{"compound": "corundum (Al₂O₃)", "system": "Y_Al–Cl_O pair, charge +2, spin 1/2, about C1 symmetry, nucleus: Al with 6 O at 1.84 to 1.96 Å, 1.93 Å from the atom with the most spin", "method": "DD-PBE0 on HSE06 geometries", "remark": "the isotropic part lacks core polarization", "²⁷Al isotropic hyperfine coupling constant [MHz]": -16.4, "b(²⁷Al) = (A∥ − A_iso)/2 [MHz]": 1.73}
{"compound": "wurtzite AlN", "space_group": "P63mc", "system": "Sc on Al's site next to a vacancy of N, charge -1, spin 1, about Cs symmetry, nucleus: Al with 4 N at 1.86 to 1.90 Å, 5.3 Å from the atom with the most spin, mean of 2 alike", "method": "DD-PBE0 on HSE06 geometries", "remark": "the isotropic part lacks core polarization", "²⁷Al isotropic hyperfine coupling constant [MHz]": 13.1, "b(²⁷Al) = (A∥ − A_iso)/2 [MHz]": 0.90}